{"formula": "amorphous Ta₀.₇Ca₀.₃O₂.₀₅ on a 4H-SiC substrate", "xc": "DFT (r2SCAN)", "remark": "a learned potential made the glass", "insulator density [g/cm³]": 6.231, "insulator's optical permittivity": 3.615}
{"formula": "amorphous Er₀.₆La₀.₄O₁.₅ on a GaN substrate", "xc": "DFT (r2SCAN)", "remark": "a learned potential made the glass", "insulator density [g/cm³]": 7.516, "insulator's optical permittivity": 3.934}
{"formula": "amorphous Y₀.₇Al₀.₃O₁.₀₉N₀.₂₇ on a 1L WS₂ substrate", "xc": "DFT (r2SCAN)", "remark": "a learned potential made the glass; this method failed its lab check", "insulator density [g/cm³]": 4.509, "insulator's optical permittivity": 3.971}
{"formula": "amorphous Si1O1.45N0.36 on 4H-SiC", "xc": "DFT (r2SCAN)", "remark": "a learned potential made the glass", "insulator density [g/cm³]": 2.407, "insulator's optical permittivity": 2.474}